{"formula": "monoclinic ordered YSc0.5Ga0.5N2", "sg": "C2, no. 5", "xc": "MACE-MPA-0 (machine-learned potential)", "Γ-point frequency of the computational cell's topmost phonon branch [cm-1]": 582.4, "energy relative to the ordered Pmm2 structure [meV atom⁻¹]": 8.084}
{"formula": "tetragonal PbVO2H", "sg": "P4/mmm, no. 123", "xc": "SevenNet-l3i5 (machine-learned potential)", "remark": "doubtful: it relaxed to a cell whose proportions differ from the given one's by over 8%", "Γ-point frequency of the computational cell's topmost phonon branch [cm-1]": 892.5}
{"formula": "tetragonal TlInAl2Po4", "sg": "P4/mcc, no. 124", "xc": "PET-MAD-S 1.6 (machine-learned potential)", "Γ-point frequency of the computational cell's topmost phonon branch [cm-1]": 325.6, "energy relative to the ordered I422 structure [meV atom⁻¹]": -1.574}
{"formula": "In2Ga2Te3S", "sg": "Cmcm", "xc": "PET-OMAD-S (machine-learned potential)", "Γ-point frequency of the computational cell's topmost phonon branch [cm-1]": 318.0, "energy relative to the ordered Fmm2 structure [meV atom⁻¹]": -3.972}
{"formula": "hexagonal Ga6IrTeSe", "sg": "P-62m, no. 189", "xc": "MACE-MPA-0 (machine-learned potential)", "Γ-point frequency of the computational cell's topmost phonon branch [cm-1]": 201.9, "energy relative to the ordered P-62c structure [meV atom⁻¹]": 1.713}
{"formula": "rhombohedral CoPtAl2", "sg": "R3, no. 146", "xc": "EAM (force field)", "Γ-point frequency of the computational cell's topmost phonon branch [cm-1]": 330.8}
{"formula": "CoSe", "sg": "R-3m", "case": "on the lattice of MnSe", "xc": "MACE-MPA-0 (machine-learned potential)", "Γ-point frequency of the computational cell's topmost phonon branch [cm-1]": 102.2}
{"formula": "orthorhombic BaPrAlO4", "sg": "Cmcm, no. 63", "xc": "MACE-MPA-0 (machine-learned potential)", "Γ-point frequency of the computational cell's topmost phonon branch [cm-1]": 680.0, "energy relative to the ordered I4mm structure [meV atom⁻¹]": 25.42}